2H-aluminum nitride, complex of a Si atom occupying an Al lattice site and an Y atom occupying an Al lattice site (Si$_\text{Al}$–Y$_\text{Al}$), ground-state structure at each charge state q / r²SCAN (remark: not checked against measurements) / lowest principal elastic dipole moment at charge 0 (positive sign: defect expands the lattice) 12.6 eV / intermediate eigenvalue of the elastic dipole tensor in charge state 0 (positive for lattice expansion) 13.0 eV / maximum eigenvalue of the elastic dipole tensor P$_{ij}$ for q = 0 (positive = expansive) 17.4 eV